{"compound": "TaPt6Pb", "space_group": "P4/mmm, No. 123", "method": "DFT-HSE06", "remark": "without LO-TO splitting", "highest optical phonon frequency at Γ [cm⁻¹]": 178}
{"compound": "TaWV2S8", "space_group": "P3m1, No. 156", "method": "DFT-PBEsol", "remark": "doubtful: it includes the strain energy of another functional's geometry", "E_form [eV atom⁻¹]": -1.0}
{"compound": "hexagonal CsVCl3", "space_group": "P63/mmc, No. 194", "method": "DFT-PBEsol", "computed energy gap [eV]": 0.0}
{"compound": "NbRh2Co", "space_group": "P4/mmm", "method": "DFT-r2SCAN", "bulk modulus [GPa]": 267}
{"compound": "ilmenite-type LiNbO3", "space_group": "R-3, No. 148", "system": "under +1.8% shear between [1-100] and [0001]", "method": "DFT-HSE06", "nearest-neighbor distance averaged over all atoms [angstrom]": 1.927, "shortest Nb–X distance (X in the first shell) [angstrom]": 1.873, "d_max from Nb to its first coordination shell [angstrom]": 2.121}
{"compound": "V3Al", "space_group": "P4/mmm, No. 123", "method": "optB88-vdW", "mean atomic volume [A^3/atom]": 14}
{"compound": "SrPb2Te3", "space_group": "P-3m1", "system": "on the lattice of SrSn2Te3", "method": "rVV10+SOC", "computed lowest direct bandgap [eV]": 0.368}
{"compound": "ordered HfTe0.25Se0.75", "space_group": "C2, No. 5", "system": "ε_biax = +1.6% in the (010) plane", "method": "DFT-r2SCAN", "a-axis lattice constant [angstrom]": 5.185, "cell length b [angstrom]": 12.33, "lattice constant c [angstrom]": 5.183, "mass density [g/cm^3]": 10.81, "nearest-neighbor distance averaged over all atoms [angstrom]": 2.741, "shortest Se–X distance (X in the first shell) [angstrom]": 2.717}
{"compound": "Ta2Ru4CoNi", "space_group": "P4/mmm, No. 123", "method": "DFT-r2SCAN", "mean atomic volume [A^3/atom]": 14}
{"compound": "Pb3ZrTiRuO9", "space_group": "Amm2", "system": "+2.4% biaxial strain in the (100) plane", "method": "DFT-r2SCAN", "d_max from Zr to its first coordination shell [angstrom]": 2.287, "out-of-plane strain ε⊥ for the (100) orientation [%]": -1.641}
{"compound": "Hg2ZnSe2Te", "space_group": "I-4m2, No. 119", "method": "DFT-r2SCAN", "remark": "without LO-TO splitting", "highest optical phonon frequency at Γ [cm⁻¹]": 183}
{"compound": "BNH5Br", "space_group": "Cmc21", "system": "on the lattice of BNH5Cl", "method": "rev-vdW-DF2", "strong-absorption onset (α = 10 μm⁻¹) [eV]": 5.807, "R at 589 nm [%]": 8.958, "RI at 589 nm": 1.854, "extinction coefficient at 589 nm": 0.000, "RI at 193 nm": 2.365, "extinction coefficient at 193 nm": 0.323}
{"compound": "C2H6N10S2", "space_group": "P-1, No. 2", "system": "4.5 GPa", "method": "PET-OMat-S+D3(BJ) (machine-learned potential)", "lowest zone-center optical phonon frequency (negative if imaginary) [cm⁻¹]": 110.5}
{"compound": "V6Pt7", "space_group": "R-3m, No. 166", "method": "DFT-PBEsol", "remark": "doubtful: the cell is unstable against strain in DFT", "C11 [GPa]": 423.1, "C12 [GPa]": 153.5, "C13 [GPa]": 120.4, "C33 [GPa]": 392.9, "C44 [GPa]": -60.74}
{"compound": "MgHF", "space_group": "Ima2, No. 46", "method": "PET-MAD-S 1.6 (machine-learned potential)", "E_form [eV atom⁻¹]": -2.0}
{"compound": "CuTl5", "space_group": "P4/mmm, No. 123", "method": "DFT-PBEsol", "mean atomic volume [A^3/atom]": 25}
{"compound": "A15 Ta3Au", "space_group": "Pm-3n", "system": "-2% biaxial strain in the (111) plane", "method": "DFT-r2SCAN", "a-axis lattice constant [angstrom]": 5.195, "mass density [g/cm^3]": 17.55, "nearest-neighbor distance averaged over all atoms [angstrom]": 2.670, "shortest Ta–X distance (X in the first shell) [angstrom]": 2.598, "d_max from Ta to its first coordination shell [angstrom]": 3.283, "out-of-plane strain ε⊥ for the (111) orientation [%]": 2.754, "measured": "unstrained Ta3Au (Cr3Si type, Pm-3n): a = 5.222 Å"}
{"compound": "spinel ZnTi2O4", "system": "ε_biax = +1% in the (111) plane", "method": "GFN1-xTB (tight binding)", "mean atomic volume [A^3/atom]": 10}
{"compound": "Hf2Pt2S3Se5", "space_group": "P3m1, No. 156", "method": "PET-MAD-S 1.6+D3(BJ) (machine-learned potential)", "lowest zone-center optical phonon frequency (negative if imaginary) [cm⁻¹]": 17.65}
{"compound": "Na2TeF6", "space_group": "P-31c", "method": "PET-MAD-S 1.6+D3(BJ) (machine-learned potential)", "aggregate shear-wave velocity VS [km s⁻¹]": 2.074, "Debye characteristic temperature from elastic data [K]": 282.1}
{"compound": "Sc2AsSbO8", "space_group": "Cmmm, No. 65", "method": "DFT-PBEsol", "remark": "without LO-TO splitting", "highest optical phonon frequency at Γ [cm⁻¹]": 774}
{"compound": "CrV3", "space_group": "P4/nmm, No. 129", "method": "DFT (LDA)", "near-Fermi-level density of states (DOS, window half-width ≈ 0.2 eV) [states/eV per atom]": 1.280}
{"compound": "CoPd2", "space_group": "Pnma, No. 62", "method": "optB88-vdW", "magnetization M [μ_B/atom]": 0.8}
{"compound": "Pt3Cu4", "space_group": "R3m, No. 160", "method": "DFT-HSE06", "near-Fermi-level density of states (DOS, window half-width ≈ 0.2 eV) [states/eV per atom]": 0.320}
{"compound": "Ag3AlS4", "space_group": "Amm2", "method": "DFT-HSE06", "remark": "doubtful: it includes the strain energy of another functional's geometry", "total energy with respect to the I-42m-ordered phase [meV per atom]": 7.832}
{"compound": "Cr3BP", "space_group": "Cmcm", "method": "DFT-r2SCAN", "near-Fermi-level density of states (DOS, window half-width ≈ 0.2 eV) [states/eV per atom]": 0.995}
{"compound": "CoNi2Ge", "space_group": "P4/mmm, No. 123", "method": "PBEsol+DMFT", "long-time d-shell moment in the paramagnet (maximum over sites) [μB]": 0.486, "maximum equal-time d-shell moment [μB]": 1.465, "quasiparticle mass enhancement": 1.715}
{"compound": "AlB2-type NbB2", "space_group": "P6/mmm", "method": "MS-B86bl", "mean atomic volume [A^3/atom]": 9}
{"compound": "Ti2Ag5", "space_group": "I4/mmm, No. 139", "method": "DFT-PBEsol", "E_form [eV atom⁻¹]": 0.0}
{"compound": "Ta3Nb4Fe", "space_group": "P4/mmm, No. 123", "system": "spins antiparallel between neighbouring (001) planes", "method": "DFT-r2SCAN", "remark": "doubtful: it includes the strain energy of another functional's geometry", "ΔE relative to the FM-initialized calculation [meV per Fe atom]": -21.43}
{"compound": "Ir2Ni2Cu2AlGa5", "space_group": "I4mm, No. 107", "system": "16 GPa", "method": "DFT (LDA)", "near-Fermi-level density of states (DOS, window half-width ≈ 0.4 eV) [states/eV per atom]": 0.275}
{"compound": "InBSb2", "space_group": "P3m1, No. 156", "method": "PET-OMat-S (machine-learned potential)", "remark": "without LO-TO splitting", "highest optical phonon frequency at Γ [cm⁻¹]": 581}